Computed values

At the HSE06 on r2SCAN geometries level, an O atom (bonded to 1 Ga and 2 Zn; 2.67 Å from the defect) at an O vacancy (charge 0; the missing O was bonded to 1 In, 1 Ga and 1 Zn; nearest metals Zn at 1.4 Å, Ga at 1.7 Å, In at 1.9 Å, Zn at 2.8 Å and Zn at 3.4 Å) in a-InGaZnO4 at a low density of 5.53 g/cm³ (remark: such values missed their lab check; a learned potential made the glass) shows a ¹⁷O quadrupolar coupling constant C_Q of 5.63 MHz.